Computed values

crystal  symmetry  case  measured  theory  remark  electron effective mass [electron masses]
Zn<sub>7</sub>HgSe<sub>7</sub>S  #6  -  -  GGA-PBE  -  0.08
SnGeSi<sub>2</sub>O<sub>8</sub>  #1  -  -  GGA-PBE  -  0.67
Mg4AsBr5  P-62m  -  -  SCAN  -  0.27
NbVO<sub>5</sub>  #10  -  -  GGA-PBE  -  1.25
rhombohedral GeMgO6Ti2  R3, no. 146  -  -  SCAN  -  2.35
Zr<sub>2</sub>TiSiO<sub>8</sub>  #12  -  -  optB88-vdW  -  1.03
ScGa2AlN4  P2/m  -  -  GGA-PBE  -  0.28
Zn<sub>2</sub>CdMgS<sub>4</sub>  #156  -  -  PBE+D3(BJ)  -  0.19
CdCl<sub>2</sub>  #166  two-dimensional structure, 2 layers  -  rVV10  -  0.39
In2GaAlO6  R3  -  -  AM05  -  0.21
GaIn<sub>3</sub>Te<sub>4</sub>  #6  two-dimensional structure, 3 layers  -  r2SCAN+rVV10  -  0.17
BiAgCs<sub>2</sub>  #63  -  -  GGA-PBE  -  0.19
SnGeSi<sub>6</sub>O<sub>16</sub>  #12  -  -  LDA  -  0.45
Sr<sub>4</sub>Te<sub>3</sub>S  #221  -  -  r²SCAN  -  0.37
Se  #152  -  -  PBE+D3(BJ)  -  0.10
MoWSeTe<sub>3</sub>  #6  -  -  r2SCAN+rVV10  -  0.53
Bi<sub>2</sub>CaO<sub>6</sub>  #31  -  -  GGA-PBEsol  -  0.90
RbCs<sub>3</sub>H<sub>4</sub>  #221  -  -  GGA-PBEsol  -  0.47
SnHf<sub>2</sub>GeO<sub>8</sub>  #6  -  -  LDA  -  0.47
3R-MoS<sub>2</sub>  #160  -  MoS2 (P63/mmc): electron mass 0.85 m_e (approximate, electron-doped surface layer, density of order 1e13 cm-2, ARPES)  r2SCAN+rVV10  -  0.60
AlIn<sub>2</sub>P<sub>2</sub>Sb  #44  -  -  GGA-PBEsol  -  0.06
GeSeS  Cc  -  -  GLLB-SC  -  0.43
monoclinic Ge4O12SnTi  C2, no. 5  -  -  r²SCAN  doubtful  0.77
ScAl2GaO6  R3  -  -  GGA-PBEsol  -  0.46
Al<sub>2</sub>BiScO<sub>6</sub>  #146  -  -  SCAN  -  0.61
1T-HfS<sub>2</sub>  -  -  -  optB86b-vdW  -  0.55
AuLiI<sub>4</sub>  #14  -  -  PBE+D3(BJ)  -  0.61
Bi<sub>4</sub>Sb<sub>4</sub>Se<sub>6</sub>Te<sub>5</sub>S  #6  -  -  PBEsol+D3  -  0.18
ScAlN2  Cm  -  -  GGA-PBEsol  -  1.12
InAl<sub>5</sub>P<sub>4</sub>As<sub>2</sub>  #8  -  -  GGA-PBE  doubtful  0.34
Ba2Sr2HfZr3O12  P-1  -  -  GGA-PBE  -  0.60
Al3InSb2As2  Cmm2  -  -  revPBE  -  0.07